Computed values

| Compound | Space group | Case | Theory | Remark | Result |
|---|---|---|---|---|---|
| Pt4NbW3 | I4/mmm, tetragonal | - | DFT (LDA) | doubtful | electronic DOS in a window of about ±0.2 eV centered on the Fermi energy 0.709 states/eV per atom |
| Zr2Ni2GeSi | P4mm | - | DFT-r2SCAN | - | electronic DOS in a window of about ±0.2 eV centered on the Fermi energy 0.521 states/eV per atom; orientationally averaged unscreened plasma frequency 2.882 eV; bare in-plane plasma frequency ωp,ab 3.201 eV; ħω_p,c 2.104 eV; bulk resistivity × MFP, directional mean 18.48 10⁻¹⁶ Ω m²; ρλ figure of merit for basal-plane transport 14.54 10⁻¹⁶ Ω m² |
| Ir2CuZn | C2/m | - | AM05 | - | electronic DOS in a window of about ±0.2 eV centered on the Fermi energy 0.903 states/eV per atom; average Fermi velocity 3.238 10⁵ m/s |
| Y2ZnGa | P4/mmm | - | DFT-PBEsol | - | electronic DOS in a window of about ±0.2 eV centered on the Fermi energy 0.686 states/eV per atom; average Fermi velocity 3.334 10⁵ m/s; Hill-averaged shear modulus GH 40.48 GPa; Hill-averaged Young's modulus 101.9 GPa; elastic stiffness c11 101.8 GPa; elastic stiffness c12 52.84 GPa |
| Ga2AlAsBi2 | P3m1, trigonal | - | AM05 | - | electronic DOS in a window of about ±0.2 eV centered on the Fermi energy 0.093 states/eV per atom |
| Ti3Ag | Pm-3n, cubic | -3% biaxial strain in the (001) plane, other dimensions held | DFT-r2SCAN | - | electronic DOS in a window of about ±0.2 eV centered on the Fermi energy 1.040 states/eV per atom; energy relative to the unstrained structure 31.01 meV per atom; average in-plane normal stress (+ tensile, − compressive) -10.72 GPa |
| CoPt2NiSi2 | R3m, rhombohedral | -0.75% biaxial strain in the (0001) plane | SCAN+rVV10 | - | electronic DOS in a window of about ±0.2 eV centered on the Fermi energy 0.336 states/eV per atom; energy relative to the unstrained structure 1.145 meV per atom; average in-plane normal stress (+ tensile, − compressive) -2.103 GPa |
| RuPdZn2 | Fm-3m, cubic | - | PBEsol+SOC | - | electronic DOS in a window of about ±0.2 eV centered on the Fermi energy 0.745 states/eV per atom; average Fermi velocity 4.253 10⁵ m/s |
| Nb3S2 | I4/mmm, tetragonal | - | BEEF-vdW | - | electronic DOS in a window of about ±0.2 eV centered on the Fermi energy 0.454 states/eV per atom |
| Ta3Sn | Pm-3n | -2.4% biaxial strain in the (001) plane | DFT-HSE06 | - | electronic DOS in a window of about ±0.2 eV centered on the Fermi energy 0.751 states/eV per atom; energy relative to the unstrained structure 28.22 meV per atom; average in-plane normal stress (+ tensile, − compressive) -10.13 GPa |
| MnPdNi2 | P4/mmm, tetragonal | - | HISS | - | electronic DOS in a window of about ±0.2 eV centered on the Fermi energy 0.218 states/eV per atom; spin polarization near EF -27.72 %; maximum site-projected spin moment 4.471 μB |
| rock-salt indium(III) nitride | - | +4.5% shear strain between [110] and [001] | DFT-PBEsol | - | electronic DOS in a window of about ±0.2 eV centered on the Fermi energy 0.018 states/eV per atom; energy relative to the unstrained structure 9.860 meV per atom; shear stress component 5.620 GPa |